Simulation summary

DFT (LDA) gives a (010)-oriented ordered Sr0.5Ca0.5Ga surface in Amm2, no. 38 (8.2 Å film) a theoretical band gap Eg of 0.0 eV.